{"formula": "Fe3Co4Ge", "sg": "P4/mmm", "xc": "r²SCAN, with independent particles", "film's extinction coefficient k at 248 nm": 2.06, "film's refractive index n at 248 nm": 1.45}
{"formula": "CaTl₂Bi", "sg": "P4/mmm", "xc": "r²SCAN+rVV10, with independent particles", "film's extinction coefficient k at 248 nm": 2.16, "film's refractive index n at 248 nm": 1.30}
{"formula": "BiRuO4", "sg": "P21/c", "xc": "r²SCAN with the gap of HSE06, with independent particles", "film's extinction coefficient k at 248 nm": 1.14, "film's refractive index n at 248 nm": 2.27}
{"formula": "In₃O₄", "sg": "Fd-3m", "xc": "r²SCAN, with independent particles", "film's extinction coefficient k at 248 nm": 0.67, "film's refractive index n at 248 nm": 2.00}
{"formula": "Sb₃Se₂", "sg": "R-3m", "xc": "r²SCAN+rVV10, with independent particles", "film's extinction coefficient k at 248 nm": 2.46, "film's refractive index n at 248 nm": 0.99}
{"formula": "SrZn₂Al₄", "sg": "Cmmm", "xc": "r²SCAN, with independent particles", "film's extinction coefficient k at 248 nm": 2.72, "film's refractive index n at 248 nm": 0.48}
{"formula": "spinel magnesium ferrite", "xc": "r²SCAN with the gap of HSE06, with independent particles", "film's extinction coefficient k at 248 nm": 0.12, "film's refractive index n at 248 nm": 2.40}
{"formula": "La₄N₃H", "sg": "R-3m", "xc": "r²SCAN, with independent particles", "film's extinction coefficient k at 248 nm": 1.29, "film's refractive index n at 248 nm": 2.24}
{"formula": "Zr₂PdSb₃", "sg": "P-4m2", "xc": "r²SCAN, with independent particles", "film's extinction coefficient k at 248 nm": 2.91, "film's refractive index n at 248 nm": 1.86}
{"formula": "Li2BaMg2Ge2", "sg": "R-3m", "xc": "r²SCAN+rVV10, with independent particles", "film's extinction coefficient k at 248 nm": 2.64, "film's refractive index n at 248 nm": 1.24}
{"formula": "Fe₉O₁₀", "sg": "P-1", "xc": "r²SCAN+U with the gap of HSE06, with independent particles", "film's extinction coefficient k at 248 nm": 0.68, "film's refractive index n at 248 nm": 2.38}
{"formula": "BaAuSn", "sg": "Imm2", "xc": "r²SCAN+rVV10, with independent particles", "film's extinction coefficient k at 248 nm": 1.95, "film's refractive index n at 248 nm": 1.36}